Simulation summary

compound & case & method & remark & stable charge across the gap of bixbyite In2O3 [e] \\
\hline
an O vacancy near the interface of amorphous Al2O3 on bixbyite In2O3(001) & 1.2 Å into the amorphous Al2O3 from interface 1, at a site bonded to 2 Al + 1 In & HISS & one site in one model; shallow levels aren't counted; a lower structure may be missing & 2 \\